crystal; symmetry; theory; result; experimental value
CrB-type ZrSi; -; r²SCAN; "mass density 5.62 g/cm^3; energy relative to competing phases -103 meV per atom; cohesive energy (E_coh) 6.15 eV atom⁻¹; density of states at the Fermi energy 0.24 per eV per atom"; ZrSi (B27, Pnma): density 5.69 g/cm³ (calculated from X-ray cell)
Sn5Se6; C2/m; optB86b-vdW; "mass density 5.86 g/cm^3; energy relative to competing phases 18 meV per atom; density of states at the Fermi energy 0.40 per eV per atom"; -
Mg2InSbN4; Pmn21, orthorhombic; r2SCAN+rVV10; "mass density 5.12 g/cm^3; energy relative to competing phases -1 meV per atom; cohesive energy (E_coh) 4.03 eV atom⁻¹"; -
Ag2SiTe2S; Cmc21; r2SCAN+rVV10; "mass density 5.56 g/cm^3; energy relative to competing phases 98 meV per atom; cohesive energy (E_coh) 3.34 eV atom⁻¹"; -
DyGa3; Pm-3m, cubic; r²SCAN; "mass density 8.15 g/cm^3; energy relative to competing phases 33 meV per atom; density of states at the Fermi energy 0.42 per eV per atom"; -
CuAsO4; C2/c, monoclinic; r2SCAN+rVV10; "mass density 4.31 g/cm^3; energy relative to competing phases 87 meV per atom; cohesive energy (E_coh) 4.05 eV atom⁻¹"; -
Tm4BS3; Cmmm, orthorhombic; r²SCAN; "mass density 8.24 g/cm^3; density of states at the Fermi energy 0.22 per eV per atom"; -
TlAgCd2Se4; Cm, monoclinic; r²SCAN; "mass density 6.09 g/cm^3; energy relative to competing phases 20 meV per atom; cohesive energy (E_coh) 2.64 eV atom⁻¹"; -